We ran DFT (PBEsol) on Cs4RhCuC4 in P-3m1 (biaxial ε∥ = +4.5%, (11-20) plane) and found that its mean in-plane stress, positive in tension is 4.712 GPa.

When NbWS3Se in C2/m ((100) biaxial strain, ε∥ = +1.5%, ε⊥ = 0) is calculated with GFN1-xTB (tight binding), the mean in-plane stress, positive in tension is 2.402 GPa.